Simulation summary

| Crystal | Symmetry | Functional | Hole Fröhlich coupling constant | Dimensionless Fröhlich coupling strength for conduction electrons |
|---|---|---|---|---|
| S5 Sn1 Tb2 | Pbam, no. 55 | r²SCAN | 1.2 | 0.64 |